1. BaSiO3 (space group P2_1): DD-r2SCANH with spin-orbit coupling calculated band-gap energy 8.00 eV
2. SnCa2Br6 (space group P-3m1): HSE06 calculated band-gap energy 3.04 eV
3. KTcO5P (space group Cm): r2SCAN calculated band-gap energy 0.87 eV
4. MoWCa6O12 (space group P-1): HSE06 calculated band-gap energy 3.95 eV